Simulation summary

We ran r2SCAN+rVV10 on the LaInO$_3$(100) (orthorhombic perovskite type)–Sb(0001) interface and found that its equilibrium interfacial distance d$_0$ is 1.84 Å.
We ran r2SCAN+rVV10 on the LaScO$_3$(001) (orthorhombic perovskite type)–Sc(0001) interface and found that its equilibrium interfacial distance d$_0$ is 1.33 Å.
We ran r2SCAN+rVV10 on the Li$_3$PO$_4$(110) (lithiophosphate type)–TiN(001) interface and found that its equilibrium interfacial distance d$_0$ is 2.02 Å.
We ran r2SCAN+rVV10 on the LaAlO$_3$(10$\bar{1}$0) (rhombohedral perovskite type)–CuAu(101) interface and found that its equilibrium interfacial distance d$_0$ is 2.12 Å.